## Ge2SiC (Pmm2)
r2SCAN+D3(BJ)-ATM results
DOS within ~0.2 eV of EF: 0.202 states/eV per atom
Fermi velocity averaged over the Fermi surface: 9.597 10⁵ m/s

## orthorhombic Ge2PbS2Se (Cmc21, #36)
OFR2 results
calculated band gap Eg: 1.25 eV

## trigonal GaInO6Sc2 (P-3m1, #164), -3% uniaxial strain parallel to [0001]
r²SCAN results
average volume per atom: 12.1 Å³ per atom

## Gd2AsO2 (I4/mmm)
r²SCAN results
aggregate shear-wave velocity VS: 2.036 km s⁻¹
Debye temperature from elastic wave velocities: 255.6 K

## In3AlAs4 (R3m), +2.4% uniaxial strain along [11-20]
HSE06 results
calculated band gap Eg: 0.67 eV

## monoclinic Ca3I2MgPSb (Pm, #6)
r²SCAN results
remark: doubtful
static k value: 12.0

## cubic Mo4ScTa (F-43m, #216)
PBEsol results
intraband plasma frequency ωp (isotropic average): 4.855 eV
(ρλ)_avg over directions: 12.84 10⁻¹⁶ Ω m²
isotropic Poisson ratio (VRH): 0.352
longitudinal sound velocity vl (polycrystalline): 5.540 km s⁻¹
aggregate shear-wave velocity VS: 2.647 km s⁻¹
Debye temperature from elastic wave velocities: 344.3 K

## rhombohedral CoHfNiSi3 (R3m, #160), -0.5% biaxial strain parallel to (0001)
r²SCAN results
cell parameter a: 3.845 Å
lattice parameter c: 20.18 Å
density: 7.337 g/cm³
mean nearest-neighbor separation: 2.342 Å
shortest Co–X distance (X in the first shell): 2.334 Å
longest Co–neighbour distance in the first coordination sphere: 2.562 Å

## trigonal C3GeSi2 (P3m1, #156)
r2SCAN-L results
average volume per atom: 10.9 Å³ per atom

## AsGa, +1.5% uniaxial strain parallel to [001]
HSE06 results
calculated band gap Eg: 1.29 eV
expt.: unstrained AsGa (sphalerite, F-43m): band gap = 1.43 eV (at Γ)

## orthorhombic CuMgZn2 (Cmmm, #65)
MACE-MPA-0 (machine-learned potential) results
bulk modulus B0: 69 GPa

## LaRh2B2O (I4/mmm)
PBEsol results
DOS within ~0.2 eV of EF: 0.359 states/eV per atom
Hill-averaged shear modulus GH: 97.07 GPa
Young's modulus E in the Hill approximation: 251.9 GPa
elastic tensor component C11: 315.2 GPa
elastic tensor component C12: 167.2 GPa
elastic tensor component C13: 145.3 GPa

## hexagonal NiPSr (P-6m2, #187)
HSE06 results
bulk modulus B0: 84 GPa

## trigonal F6GeLi2 (P-31m, #162)
HSE06 results
calculated min. direct gap: 8.946 eV

## cubic FeGeNi2 (Fm-3m, #225)
LDA results
remark: without LO-TO splitting
top zone-centre optical mode: 234 1/cm

## TiCuCoAl (F-43m)
HSE06 results
remark: doubtful: a missing or small moment may come from starting with too little spin, or none
DOS within ~0.2 eV of EF: 0.691 states/eV per atom
Fermi velocity averaged over the Fermi surface: 3.282 10⁵ m/s
Hill-averaged shear modulus GH: 62.95 GPa
Young's modulus E in the Hill approximation: 168.3 GPa
elastic tensor component C11: 214.0 GPa
elastic tensor component C12: 151.6 GPa

## tetragonal Cl4Hf (I41/amd, #141)
HSE06 results
calculated band gap Eg: 4.19 eV

## D03 Mn3Si, -1.2% uniaxial strain parallel to [001]
PET-OMat-S (machine-learned potential) results
strain energy Es: 1.301 meV per atom
uniaxial stress (tension positive): -3.095 GPa

## tetragonal Cd2Hg2MgSe5 (I-4m2, #119), -1.2% uniaxial strain parallel to [110]
HSE06 results
average volume per atom: 28.6 Å³ per atom

## orthorhombic AlGa5N6 (Cmmm, #65)
DD-RSH-CAM results
calculated min. direct gap: 3.232 eV

## trigonal Mo2O8W (P-3m1, #164)
rVV10 results
elastic tensor component C33: 26.44 GPa
elastic tensor component C44: 13.04 GPa
isotropic Poisson ratio (VRH): 0.362

## monoclinic Al5P2Sb3 (C2, #5)
PBEsol results
hole effective mass mh* harmonically averaged over directions: 0.297 m0
Hill-averaged shear modulus GH: 34.57 GPa
Young's modulus E in the Hill approximation: 88.09 GPa
max. Γ phonon freq. (computed cell): 407.9 1/cm
isotropic Poisson ratio (VRH): 0.274
Vickers hardness (empirical model): 5.220 GPa

## Zr3RuPd2Al3 (P-62m)
optB88-vdW results
DOS within ~0.2 eV of EF: 0.819 states/eV per atom

## tetragonal Al2CoNi5 (I4/mmm, #139)
HSE06 results
remark: doubtful
ΔEf: -0.43 eV per atom

## tetragonal CoFe2 (I4/mmm, #139), under 12 GPa
HSE06 results
remark: without LO-TO splitting
top zone-centre optical mode: 356 1/cm

## YB2 (I4/mmm)
HSE03 results
lowest q = 0 optical phonon frequency ν_opt (minus sign if imaginary): 170.3 1/cm

## orthorhombic Ni5Ti (Cmmm, #65)
vdW-DF-cx results
DOS within ~0.2 eV of EF: 1.042 states/eV per atom

## rhombohedral C2NbV (R-3m, #166)
r2SCAN-L results
average volume per atom: 10.2 Å³ per atom

## Mg2ZnSTe2 (Imm2)
r²SCAN results
calculated band gap Eg: 2.13 eV

## CsVOCl4 (C2)
r2SCAN+D3(BJ)-ATM results
remark: doubtful
me*: 3.55 m0

## trigonal Cd3HgTe6Zn2 (P3m1, #156)
HSE06 results
average volume per atom: 33.2 Å³ per atom

## orthorhombic Cs2K3NaRb2S4 (Fmm2, #42)
PBEsol results
average electronic part of the relative permittivity: 3.680
long-wavelength refractive index n∞ averaged over polarisation directions: 1.918